ScPb2TaO6 (space group P4/mmm); PBE (remark: doubtful); m_e*: 0.46 m_0
magnesium metagermanate (space group C2/c); optB88-vdW; m_e*: 0.36 m_0
ditantalum pentoxide (space group Cm); LDA; m_e*: 2.43 m_0
lead zirconate titanate 50/50 (space group P4mm), -0.75% uniaxial strain parallel to [100]; PBE; m_e*: 0.85 m_0
magnesium hafnate (space group Cmce); PBE; m_e*: 0.55 m_0
Sb₄GaVO₁₀ (space group Cm); LDA (remark: doubtful); m_e*: 2.96 m_0
CsCl-type caesium iodide (space group Pm3̄m); PBEsol+D3(BJ); m_e*: 0.46 m_0; vs measured: electron mass 0.42 m_e (CsCl type, band mass, not polaron mass)
alpha-cristobalite silicon(IV) oxide (space group P4₁2₁2), +2% [110] uniaxial strain, lateral dimensions fixed; PBEsol; m_e*: 0.55 m_0; vs measured: SiO2 (amorphous): electron mass 0.5 m_e (film, tunnelling effective mass, thermally grown thin oxide, Fowler-Nordheim tunnelling)
Ag₂GaAlS₄ (space group Aem2); LDA (remark: doubtful: the gap is so narrow that the bands may be inverted); m_e*: 0.12 m_0
cubic tricesium antimonide; WC; m_e*: 0.15 m_0
LaScSi₂O₇ (space group C2), +2.4% biaxial (010) strain at constant perpendicular cell length; PBEsol; m_e*: 2.39 m_0
Sc₅GaN₆ (space group P6̄m2); AM05; m_e*: 0.51 m_0
Hg2Ta2O7 (space group Fd-3m); PBEsol; m_e*: 0.20 m_0
BaPbZr₂O₆ (space group P4/mmm), +3% [110] uniaxial strain, lateral dimensions fixed; PBEsol; m_e*: 0.46 m_0
Ba₃ZrTi₂O₉ (space group P4/mmm); PBEsol; m_e*: 0.63 m_0
trigonal K₃NaSe₂O₈, -3% uniaxial strain parallel to [11̄00]; LDA; m_e*: 0.54 m_0